DFT results

bare TiN(100) versus amorphous Si3N4 with 4.3 NH2 and 4.3 NH per nm², initial uptake of RuO4 after the inhibitor N,N-dimethylaniline (100 Pa; a layer with a one-molecule gap in each cell wherever it stays), precursor at 10 Pa; transition-state theory on optB88-vdW//r²SCAN+rVV10 (no better than guessing on published processes) (remark: r2SCAN+rVV10 missed its lab check on sticking probabilities; first steps on ideal surfaces, not a film's selectivity; one patch of a glass that a learned potential made; the slab has a lower form; this approach missed its lab check on selectivity); log10 of the uptake rate on TiN(100) over that on Si3N4 (150 °C): 7.9; log10 of the uptake rate on TiN(100) over that on Si3N4 (250 °C): 7.3